DFT results

We ran r2SCAN ΔSCF on r2SCAN+rVV10 geometries on a C atom (bonded to H and 2 C) of intact adsorbed acetylacetone (enol) on amorphous HfO2 with 6.7 F per nm² (coverage 0.84 per nm²) (remark: its lab check passed, but had no case like this; one small patch, and a learned potential made the glass; the surface is metastable, as it has a lower form) and found that its C 1s binding energy (referenced to the vacuum level of the adsorbate-free surface, calibrated to one measured line) is 290.98 eV. We ran TASK on r2SCAN+rVV10 geometries on 2H-MoTe2 (P63/mmc) with Sb on 2.08% of the Te sites (5.4×10²⁰ cm⁻³) (bulk layered crystal, periodic array of neutral dopants, at the undoped r2SCAN+rVV10 lattice, no spin-orbit coupling) (remark: the same calculation in HSE06 missed its lab check) and found that its calculated band gap change of the undoped host at the same hole concentration in a jellium background is 0.003 eV. We ran HSE06 on the V<sub>Ga</sub>-Te<sub>As</sub> complex in zinc-blende AsGa (net spin moment: 1 μB for charge -1, 0 μB for charge -2) (remark: from an extrapolated curve; such barriers missed their lab check, and real ones can be far lower) and found that its classical electron capture barrier at charge -1 from the configuration coordinate diagram is 0.24 eV, its activation barrier for capture of an electron at charge -1, Marcus model is 0.53 eV and its activation barrier for capture of a hole at charge -2, Marcus model is 0.11 eV. We ran HSE06 on an I<sub>P</sub> center in zinc-blende AlP in F-43m, #216 (remark: a charge may not be stable) and found that its E<sub>ZPL</sub> (hole capture, initial charge +1) is 1.90 eV, its relaxation energy E<sub>rel</sub> (hole capture, initial charge +1) is 0.32 eV, its mean phonon energy E<sub>ph</sub> for capture of a hole by the +1 charge state is 32 meV, its Huang–Rhys factor S (lower bound, hole capture, q = +1) is 10.1, its classical barrier for nonradiative hole capture in charge state +1 is 1.93 eV and its PL band maximum ħω_max for radiative capture of a VBM hole in charge state +1 is 1.58 eV. We ran ωB97X-D3(BJ) on gaseous Ni(dmae)2⁻ (doublet, anion of: bis(2-dimethylaminoethoxo)nickel) and found that its distance from the nickel centre to a ligand oxygen atom is 2.024 Å, its distance from the nickel centre to a ligand nitrogen atom is 2.138 Å, its N–Ni–N angle is 180 deg, its smallest ∠(N–Ni–O) is 85 deg, its largest ∠N–Ni–O is 95 deg and its O–Ni–O angle is 175 deg. We ran r2SCAN on r2SCAN+rVV10 geometries on the adsorbed product of the step O-H* + Ti(NMe2)4 → O-Ti(NMe2)3* + HNMe2 on (0001) face of hexagonal-phase La<sub>2</sub>O<sub>3</sub> after hydroxylation, with OH at an areal density of 10.0 nm⁻² (adsorption density 0.83 nm⁻²) (remark: one of several forms of this termination; the surface is metastable, as it has a lower form; the product may have lower forms) and found that its adsorption-induced vacuum level shift ΔE<sub>vac</sub> (relative to the surface without adsorbate) is 0.52 eV. We ran HSE06 on r2SCAN geometries on an O atom (bonded to 1 Ga and 3 Zn; 2.73 Å from the defect) at interstitial H (charge +1; as a hydroxyl; nearest metals Ga at 2.4 Å, Zn at 2.5 Å, Zn at 2.6 Å, Zn at 2.8 Å and Ga at 2.9 Å) in amorphous GaZnO_x (Ga/Zn = 1/2) (remark: such values missed their lab check; a learned potential made the glass; includes a lasting rearrangement of the glass) and found that its ¹⁷O quadrupolar coupling constant C_Q is -3.32 MHz. We ran HISS on interstitial H near the interface of SiO2 on Si(001) under 1.5% biaxial compression (1.4 Å into the amorphous SiO2 from interface 1, bonded to 1 Si at charge +1, bonded to 1 O at charge -1, Fermi level at the VBM of Si, against H2 molecules) (remark: one site in one model; not checked against measurements) and found that its ΔH<sub>f</sub> (q = +1) is -0.86 eV. When P diffusion along the coincidence interface of Mo(001) with TiN(001) (matched at 8:9 surface cells, rotated by 45°, TiN strained by -0.7% and -0.7%) is calculated with PBEsol (remark: the same calculation in r2SCAN missed its lab check; an idealized interface), the segregation energy referenced to the solute's lowest-energy site in bulk Mo (negative values favor segregation) is -2.44 eV. When diffusion of Ge along the Ir(111)–α-quartz SiO<sub>2</sub>(0001) coincidence boundary, SiO<sub>2</sub> being O-terminated (coincidence-site match of 13:4 surface cells, θ = 13.9°, SiO<sub>2</sub> strain -0.4%, -0.4%) is calculated with PBEsol (remark: the same calculation in r2SCAN missed its lab check; an idealized interface; metastable, as the host can rebuild around the defect), the activation energy for diffusion along [-101] (including any defect formation energy) is 1.43 eV, the activation energy for diffusion along [1-21] (including any defect formation energy) is 1.43 eV, the activation energy difference relative to bulk diffusion, along the easiest direction is -2.45 eV and the activation energy in the easiest direction minus the bulk value, plus the segregation energy is -4.20 eV. We ran HSE06 ΔSCF on r2SCAN+rVV10 geometries on an O atom (in C2H3O2; bonded to C, and to Ga of the surface; one of 2 alike) of the adsorbed product of the step OH* + AcOH → OAc* + H2O on (010) β-Ga<sub>2</sub>O<sub>3</sub> hydroxylated to 5.8 bridging and 5.8 terminal OH/nm² (adsorption density 0.73 nm⁻²) (remark: not checked against measurements; the product may have lower forms) and found that its chemical shift ΔE<sub>b</sub> of the oxygen 1s binding energy relative to oxygen bonded to carbon in AcOH vapour is -1.15 eV. We ran PBEsol on the band of the antisymmetric deformation of CH3 bonded to C (mixed with the scissor of CH2 bonded to C and N; 3 modes per cell) at the reacting site after the step O-H* + (O)2Hf(NEtMe)2* → (O)3Hf(NEtMe)* + HNEtMe (earlier: Hf(NEtMe)4 binds at O-H and loses NEtMe as HNEtMe, then the grafted group loses NEtMe as HNEtMe to another O-H) on amorphous SiO<sub>2</sub> surface with 4.1 OH groups per nm² (supercell cross-section 1.5 nm²) (remark: not checked against measurements; one small patch, and a learned potential made the glass; the product may have lower forms; rough, from few k-points) and found that its in-plane infrared intensity I<sub>x</sub> + I<sub>y</sub> per cell is 11 km/mol. We ran HISS on an O vacancy near the interface of HfO2/SiO2 on Si(001) (model 2) (2.6 Å from the upper (001) face of Si, interface 1, into amorphous SiO<sub>2</sub>) (remark: one site in one model; one charge is only metastable; the same calculation in HSE06 missed its lab check) and found that its +2/+1 CTL with respect to the VBM of Si is -0.59 eV, its +2/0 CTL with respect to the VBM of Si is -0.79 eV and its +1/0 CTL with respect to the VBM of Si is -0.98 eV. When a single Bi adatom on Pt(111) is calculated with RPBE (remark: the same calculation in r2SCAN+rVV10 missed its lab check on barriers), the adatom migration barrier for hopping in the most favorable direction is 0.205 eV. We ran ωB97M-V without VV10//ωB97X-D3(BJ) on gaseous Cr(CO)5(CNMe) (name: pentacarbonyl(methyl isocyanide)chromium) (remark: not checked against measurements) and found that its mean static electronic polarizability volume α′ is 21.8 Å^3. We ran HSE06 at r2SCAN's lattice on the Hf<sub>Zr</sub>-C<sub>O</sub> complex in baddeleyite (O<sub>2</sub>Zr) (charge +4, at a 3-fold site of O, C1 symmetry, local vibrational mode: the highest of 3) (remark: its lab check passed, but had no case like this; the structure may be metastable in r2SCAN) and found that its harmonic frequency is 1358 cm-1.